At the r²SCAN level, Ca$_{2}$Ni$_{3}$ZnGe$_{4}$ [P$\bar{4}$m2] shows an unscreened Drude plasma frequency ħω_p of 5.06 eV, a minimum principal-axis bare plasma energy ħω_p,min of 4.10 eV, a first (lowest) plasmon energy of 15.32 eV, a −ε′/ε″ (633 nm) of 0.51, a solar absorptance of an opaque sample of 38 % and a daylight transmission at 10 nm thickness of 43 %.
At the r²SCAN level, Ti2CrRu [P4/mmm] shows an unscreened Drude plasma frequency ħω_p of 4.95 eV, a minimum principal-axis bare plasma energy ħω_p,min of 4.77 eV, a first (lowest) plasmon energy of 10.15 eV, a solar absorptance of an opaque sample of 44 %, a daylight transmission at 10 nm thickness of 16 % and a width of the photon-energy range with hyperbolic dispersion of 0.00 eV.
At the r²SCAN level, Dy$_{2}$AlGe$_{2}$ [P4/mbm] shows an unscreened Drude plasma frequency ħω_p of 3.23 eV, a minimum principal-axis bare plasma energy ħω_p,min of 2.94 eV, a first (lowest) plasmon energy of 15.77 eV, a solar absorptance of an opaque sample of 47 %, a daylight transmission at 10 nm thickness of 17 % and a width of the photon-energy range with hyperbolic dispersion of 0.00 eV.
According to r²SCAN, La$_{2}$RhIn$_{3}$ [Pmm2] has an unscreened Drude plasma frequency ħω_p of 3.35 eV, a minimum principal-axis bare plasma energy ħω_p,min of 2.15 eV, a first (lowest) plasmon energy of 11.92 eV, a solar absorptance of an opaque sample of 44 %, a daylight transmission at 10 nm thickness of 30 % and a width of the photon-energy range with hyperbolic dispersion of 0.00 eV.
According to r²SCAN, NiPdZn2 [P4/mmm] has an unscreened Drude plasma frequency ħω_p of 6.64 eV, a minimum principal-axis bare plasma energy ħω_p,min of 5.90 eV, a first (lowest) plasmon energy of 12.42 eV, a −ε′/ε″ (633 nm) of 0.46, a solar absorptance of an opaque sample of 35 % and a daylight transmission at 10 nm thickness of 34 %.
According to r²SCAN, Cu$_{2}$SeF [C2/m] has an unscreened Drude plasma frequency ħω_p of 3.38 eV, a minimum principal-axis bare plasma energy ħω_p,min of 1.43 eV, a first (lowest) plasmon energy of 16.03 eV, a −ε′/ε″ (633 nm) of 0.27, a solar absorptance of an opaque sample of 53 % and a daylight transmission at 10 nm thickness of 74 %.
According to r²SCAN, La$_{2}$Pd$_{4}$CuSi$_{3}$ [P$\bar{4}$m2] has an unscreened Drude plasma frequency ħω_p of 4.29 eV, a minimum principal-axis bare plasma energy ħω_p,min of 3.24 eV, a first (lowest) plasmon energy of 13.73 eV, a −ε′/ε″ (633 nm) of 0.21, a solar absorptance of an opaque sample of 42 % and a daylight transmission at 10 nm thickness of 36 %.
According to r²SCAN, Ta$_{5}$GaP$_{2}$ [I4/mcm] has an unscreened Drude plasma frequency ħω_p of 4.35 eV, a first (lowest) plasmon energy of 21.27 eV, a solar absorptance of an opaque sample of 41 %, a daylight transmission at 10 nm thickness of 21 %, a width of the photon-energy range with hyperbolic dispersion of 0.00 eV and an average interband ε₂ between 800 and 2500 nm of 39.